1. amorphous InGaZnO4 quenched at 270 K/ps, O atom (bonded to 3 Ga; 3.04 Å from the defect) at an O vacancy holding two H (charge 0; as two H on metals; the missing O was bonded to 3 Zn; nearest metals Zn at 1.6 Å, Zn at 2.1 Å, Zn at 2.3 Å, Zn at 3.1 Å and In at 3.7 Å): r²SCAN (remark: not checked against measurements; a learned potential made the glass; with the core hole its sign may differ) initial-state O 1s binding-energy shift (relative to its element's mean in the defect-free film) 0.25 eV, initial-state O 1s binding-energy shift (relative to the same atom without the defect) -0.28 eV
2. amorphous In-Ga-O with In:Ga = 1:1, O atom (bonded to 2 In and 1 Ga; 3.11 Å from the defect) at interstitial H (charge -1; as a hydroxyl; nearest metals Ga at 2.5 Å, In at 2.7 Å, Ga at 2.8 Å, In at 3.1 Å and Ga at 3.3 Å): r²SCAN (remark: not checked against measurements; a learned potential made the glass; it may ionize in a larger cell; metals trap two of the electrons, and in HSE06 such forms are almost never as stable as charge +1; includes a lasting rearrangement of the glass; without the cell's charged background, about 0.2 eV higher per unit of positive charge; with the core hole its sign may differ) initial-state O 1s binding-energy shift (relative to its element's mean in the defect-free film) -0.49 eV, initial-state O 1s binding-energy shift (relative to the same atom without the defect) 0.13 eV